Computed values

β-trisilicon tetranitride, O-B pair (O_N–B_Si), charge -1, spin 1/2, on the N site with 3 Si at a mean 1.74 Å, about C1 symmetry, nucleus: O with 2 Si at 1.63 to 1.64 Å, part of the defect, 2.71 Å from the atom with the most spin / PBEsol on HSE06 geometries (remark: this charge is never the stable one) / ¹⁷O A_iso -8.05 MHz / uniaxial hyperfine constant b of the oxygen-17 nucleus (A∥ = a + 2b) -0.45 MHz / ¹⁷O nuclear quadrupole coupling e²Qq/h -5.01 MHz / net spin within the atom's Voronoi cell 0.007 electrons
a-HfO2 (6.7 OH/nm²), acetylacetone (enol) adsorbed, cell footprint 1.19 nm² / r2SCAN+rVV10 (remark: one patch of a glass that a learned potential made) / shortest adsorbate–surface O–Hf distance (O of the adsorbate, Hf of the surface) 2.37 Å / Q_Bader(adsorbate) 0.01 e
gaseous BClBr2, name: dibromochloroborane / ωB97M-V//ωB97X-D3(BJ) / weight of Br-centered 4p orbitals in the vertical-ionization hole orbital 92 % / weight of Cl-centered 3p orbitals in the vertical-ionization hole orbital 8 % / root-mean-square radius of the orbital emptied on vertical ionisation 2.1 Å
amorphous SiO2 with a surface OH density of 4.1 nm⁻², band of the skeletal bend at Si bonded to C and three O (the lower in wavenumber of 2 such; 2 modes per cell) at the reacting site after the step O-H* + SiPh(OMe)3 → O-SiPh(OMe)2* + MeOH, cell covering 1.5 square nanometres / r2SCAN+rVV10 (remark: such values missed their lab check in r2SCAN+rVV10; one small patch, and a learned potential made the glass; the product may have lower forms; less sure, as it couples to atoms that were held) / intensity-weighted band center in the harmonic approximation 493 cm^-1 / harmonic wavenumber after deuteration (H → D) 469 cm^-1
transition state of the gas-phase ligand exchange WH2Cp2 + Al(CH3)2Cl → WHCp2Cl + AlH(CH3)2, S = 0 pathway / ωB97X-D3(BJ) / imaginary frequency magnitude 394 cm^-1 / tungsten–aluminum interatomic distance for the additional bond joining the reactants 3.56 Å / Mayer bond order (MBO) of the additional W–Al bond linking the reactants 0.18 / Hirshfeld charge of the first reactant fragment 0.38 e
low-density amorphous InGaZnO4 (5.53 g/cm³), O atom (neighbours Ga at 1.85 Å (which has 4 O), Ga at 1.86 Å (3 O), In at 2.22 Å (5 O); 3.1 Å from the defect) at an O vacancy (charge +1; the missing O was bonded to 2 In and 1 Ga; nearest metals Ga at 1.8 Å, In at 2.4 Å, In at 3.0 Å, Zn at 3.1 Å and In at 3.4 Å) / HSE06 on r2SCAN geometries (remark: not checked against measurements; a learned potential made the glass; it may ionize in a larger cell; this form is never the stable one in HSE06) / Fermi contact coupling A_iso of ¹⁷O -81.6 MHz / principal value of A(¹⁷O) with the smallest magnitude -75.1 MHz / ¹⁷O hyperfine coupling Ayy (intermediate-magnitude principal value) -75.3 MHz / principal ¹⁷O HFCC (largest in magnitude) -94.5 MHz
gas-phase reaction Hf(MeCp)(OiPr)3 → Hf(MeCp)H(OiPr)2 + Me2CO / PBE0-D3(BJ) / absolute value of the TS imaginary frequency 90 cm^-1 / length of the C-H bond being cleaved at the first-order saddle point 2.161 Å / length of the Hf-O bond being cleaved at the first-order saddle point 2.434 Å / length of the incipient Hf-H bond at the first-order saddle point 1.885 Å
the gas-phase dissociation CoCl(CO)3 → Co(CO)3 + Cl / PBE0-D3(BJ)//ωB97X-D3(BJ) (remark: not checked against measurements; a ground state's spin is unsure) / 0 K bond dissociation energy 3.46 eV
gas-phase dissociative ionization e⁻ + YH(NHMe)2 → Y(NHMe)2⁺ + H + 2 e⁻ / PBE0-D3(BJ)//ωB97X-D3(BJ) (remark: not checked against measurements) / minimum energy thermochemically required for the reaction at 0 K 8.16 eV
bare tungsten(110), reaction HfCp(NMe2)3 → C11H22HfN3* + H* (by C-H scission; HfCp(NMe2)3 = (cyclopentadienyl)tris(dimethylamido)hafnium) at a full inhibitor layer of CF3COOH (bound by CF3COOH → C2OF3* + O* + ½ H2; 3.4 per nm²), 1.48 nm² supercell, gas pressure 10 Pa / transition-state theory on rev-vdW-DF2//r2SCAN+rVV10 (remark: not checked against measurements; a product has no bond to the surface, and might desorb; assumes that the H is carried off; the adsorbed precursor is ionized, so this holds only at about one per cell; with estimated vibrations) / log10 of the site-normalised net rate (s⁻¹) at 150 °C, parallel reactions not considered 4.1 / log10 of the site-normalised net rate (s⁻¹) at 250 °C, parallel reactions not considered 4.1 / log10 of the site-normalised net rate (s⁻¹) at 350 °C, parallel reactions not considered 3.3
O-deficient site (V_O) with added N close to the a-Al2O3/a-InGaZnO4 interface, 1.4 Å into the a-Al2O3 from interface 2 / r2SCAN (remark: one site in one model; a nearby site is lower; a lower state of another sort isn't counted; a lower structure may be missing; not checked against measurements) / binding energy with respect to atomic N (positive = exothermic binding) at EF = EV of amorphous InGaZnO4 1.01 eV / nitrogen binding energy (positive when bound, relative to the free atom) for a midgap Fermi level in amorphous InGaZnO4 2.52 eV / binding energy of N relative to a free N atom (positive if bound), Fermi level at the CBM of amorphous InGaZnO4 4.19 eV
reaction of AlH(CH3)2 with N2H4 to form AlH(NH2NH)(CH3) and CH4 in the gas phase / CCSD(T)//ωB97X-D3(BJ) / enthalpy change from reactants to products at 298 K -107.9 kJ mol⁻¹
4H-carborundum, vacancy-B pair (Va_C–B_Si), 4H polytype, charge 0, spin 1/2, on the hexagonal site of C and the quasi-cubic site of Si, about Cs symmetry, nucleus: C with 4 Si at 1.88 Å, 1.88 Å from the atom with the most spin, mean of 2 alike / DD-PBE0 on HSE06 geometries / isotropic HFCC for ¹³C 11.4 MHz / anisotropic ¹³C HFC A_aniso (A∥ = A_iso + 2A_aniso) 3.43 MHz / net spin within the atom's Voronoi cell 0.036 electrons
reaction Ru(chd)(CO)3* → Ru(cyclo[CH2CHCHCHCHCH])(CO)3* + H* on Ru(10-15), chd: 1,3-cyclohexadiene / harmonic transition-state theory on RPBE//rev-vdW-DF2 (remark: the barrier may be far too high, as the path may not begin at the reactant's lowest pose; it probably has a faster way to split) / log10 of the forward rate constant in s⁻¹ at 200 °C 3.2 / log10 of the forward rate constant in s⁻¹ at 300 °C 5.1 / log10 of the forward rate constant in s⁻¹ at 400 °C 6.4 / common logarithm of the rate constant of the back reaction in s⁻¹ per site, at 300 °C and unit coverages -4.8 / log10 of the reaction probability per incident gas molecule at 300 °C -3.9
α-AlF3(01-12), five-coordinated site, reaction Al(PMe3)* + 3 F* → Al vacancy + AlF3(PMe3)(g) at a top Al atom (originally bonded to 5 F), simulation cell with a 1.92 nm² cross-section parallel to the surface / rev-vdW-DF2//r2SCAN+rVV10 (remark: not checked against measurements) / ΔE_des of the etch product 5.16 eV
gaseous SiH2(PH3), name: dihydrido(phosphine)silicon / ωB97M-V//ωB97X-D3(BJ) (remark: not checked against measurements) / IE_v 8.09 eV / adiabatic ionization energy (AIE) 7.48 eV / EA_adiab 0.06 eV / anion vertical detachment energy 0.73 eV
gas-phase reaction Nb(NEtMe)5 + H2O → Nb(NEtMe)4(OH) + HNEtMe / ωB97M-V//PBE0-D3(BJ) (remark: not checked against measurements) / reaction enthalpy change, ΔH_rxn (298 K) -48.2 kJ mol⁻¹ / Gibbs free energy of reaction at 298 K and 1 bar -67 kJ mol⁻¹ / Gibbs free energy of reaction at 500 K and 1 bar -79 kJ mol⁻¹ / Gibbs free energy of reaction at 700 K and 1 bar -90 kJ mol⁻¹
the aqueous conversion of [Zr(NH2O)(OH)3(H2O)2] (distorted pentagonal bipyramidal, singlet, ligand bound by 1 O on N and 1 amine N) to [Zr(NH2OH)(OH)4] (trigonal bipyramidal, singlet, ligand bound by 1 O on N, protonated at amine N), balanced by liquid water; ligand, in any protonation state: hydroxylamine / r2SCAN-D4/SMD//B3LYP-D4 with no outer waters (remark: not checked against measurements) / ΔG°(25 °C) 4.8 kJ mol⁻¹
bare cobalt(0001), reaction C6H17N2Si* + H2 → SiMe2(NMe2)2 + H* at a full inhibitor layer of bis(dimethylamino)dimethylsilane (bound by SiMe2(NMe2)2 → SiC6H17N2* + ½ H2; 0.7 per nm²), cell footprint 1.47 nm² / rev-vdW-DF2//r2SCAN+rVV10 (remark: r2SCAN+rVV10 missed its lab check on layers' densities and losses) / energy change of reaction from isolated reactants to adsorbed products -0.84 eV / ΔE, separated reactants → separated products 0.36 eV / energy required to desorb the gaseous product 1.20 eV
aqueous-phase scission of the germanium–silicon bond in Ge(GeH3)(SiH3)(OH)-SiH3 (a molecular model for SiGe) by HF, reactants plus 3 explicit H2O, etchant conc. 1 M, direct non-adduct route / r2SCAN-D4/SMD//B3LYP-D4 (remark: this method missed its lab check; the change with temperature is unreliable; ωB97M-V's barriers for Ge and SiGe are far above those from measured etch rates) / lg(k/s⁻¹) per bond from Eyring theory at 80 °C and c(etchant) = 1 mol/L -10.3
an isolated pair of neutral Ni and Ba atoms, lowest electronic state found, head-on collision, by centre-of-mass energy / scalar-relativistic ωB97M-V (remark: not checked against measurements) / distance of closest approach at 1000 eV 0.635 Å / distance of closest approach at 3000 eV 0.4556 Å
gas-phase DI channel e⁻ + MoCl4 → 2e⁻ + MoCl3⁺ + Cl / PBE0-D3(BJ)//ωB97X-D3(BJ) (remark: not checked against measurements) / minimum energy thermochemically required for the reaction at 0 K 12.40 eV
bare Si(100) slab with buckled Si–Si dimers in p(2×2) periodicity, SiHCl3 adsorbed, cell footprint 1.18 nm² / HSE06-D3(BJ)//r2SCAN+rVV10 (remark: not checked against measurements) / E_ads of the molecule (negative = bound) -0.61 eV
clean C54-TiSi2(001), reaction [C2H3O2]* + Ru(tmm)(CO)3 → [C2H3O2]Ru(tmm)(CO)2* + CO (Ru(tmm)(CO)3 = tricarbonyl(trimethylenemethane)ruthenium) at a full inhibitor layer of acetic acid (bound by AcOH → C2H3O2* + H*; 3.2 per nm²), less one molecule per cell,, 1.57 nm² supercell, gas pressure 10 Pa / transition-state theory on rev-vdW-DF2//r2SCAN+rVV10 (remark: not checked against measurements; an unconfirmed saddle; its electronic state is in doubt; the slab has a lower form; with estimated vibrations) / log10 of the site-normalised net rate (s⁻¹) at 150 °C, parallel reactions not considered -10.2 / log10 of the site-normalised net rate (s⁻¹) at 250 °C, parallel reactions not considered -8.7 / log10 of the site-normalised net rate (s⁻¹) at 350 °C, parallel reactions not considered -7.7
short-circuited TiB2(0001)/Hf0.5Zr0.5O2(001)/TiB2(0001) capacitor with a polar Pca2_1 film and B-terminated electrodes, 8 cation planes in the ordered alloy film, lattice mismatch taken up by straining the AlB2-type TiB2, sharp-interface monodomain model, polarization relative to the cubic fluorite parent / HSE06 band edges on the r2SCAN+rVV10 line-up (remark: this method missed its lab check) / conduction-band offset from the electrode Fermi level (P away from the interface) 2.52 eV / electron Schottky barrier height with polarization pointing toward the interface 3.16 eV / p-type SBH (polarization away from the interface) 3.30 eV / hole Schottky barrier height with polarization pointing toward the interface 2.67 eV
gaseous chlorodimethylindium (InMe2Cl), Cl atom (bonded to In), single molecule in vacuum / HSE06 ΔSCF on r2SCAN+rVV10 geometries (remark: its lab check passed, but lacked some of these elements) / Cl 2p3/2 binding energy (referenced to the vacuum level, calibrated to one measured line) 204.22 eV / Cl 2p3/2 BE shift (reference: Cl attached to H in HCl vapor) -3.17 eV
near-interfacial V_O in an amorphous SiO2/InGaZnO4 bilayer, both layers amorphous, 3.1 Å into the a-InGaZnO4 from interface 2 / TASK (remark: one site in one model; a metastable level in HSE06; the glass itself may hold the carrier; a lower structure may be missing; the same calculation in HSE06 missed its lab check) / (+2/+1) charge transition level above the a-InGaZnO4 VBM 1.53 eV
Ir(cyclo[CH2CHCHCHCHCH]) adsorbed on Ir(211) / RPBE//rev-vdW-DF2 (remark: the same calculation in rev-vdW-DF2 missed its lab check) / formation energy w.r.t. Ir(s) + CH4(g) + H2(g) 6.05 eV
conversion of adsorbed MoO2Cl2 and adsorbed zinc into adsorbed MoO2Cl and adsorbed ZnCl on Mo(110) / r2SCAN+rVV10//rev-vdW-DF2 (remark: this method puts whole depositions too far uphill) / ΔE_rxn (species adsorbed separately) 0.23 eV
zincblende boron monophosphide in F-43m, substitutional W impurity at the B site (W_B), defect density 1e20 cm-3, +1 charge state, 2 unpaired spins, 300 K, BTE-RTA, electron-phonon scattering not included / r2SCAN + T-matrix and Boltzmann transport (remark: this method missed its lab check on dopants that give free carriers; leaves out scattering by the defect's spin or reorientation) / ν at 50% cumulative κL 6.2 THz / phonon MFP at 50% thermal conductivity accumulation 71 nm
reaction 5 Al(C2H5)3(g) + 4 Ti(CH3)Cl3(g) → TiAl(s) + 4 Al(C2H5)2(CH3)(g) + 3 TiCl4(g) + 7/2 C2H4(g) + 7/2 C2H6(g) / CCSD(T) with measured sublimation enthalpies and rev-vdW-DF2's formation energy of the solid / reaction enthalpy at 298 K -0.47 eV
GaN (gallium mononitride), vacancy-Al pair (Va_Ga–Al_Ga), charge -1, spin 1, about C1 symmetry, nucleus: Ga with 4 N at 1.92 to 1.96 Å, 1.92 Å from the atom with the most spin, the 3rd highest in isotropic coupling's size of 3 such / PBEsol on HSE06 geometries / ⁶⁹Ga quadrupole coupling constant 10.5 MHz / net spin within the atom's Voronoi cell -0.001 electrons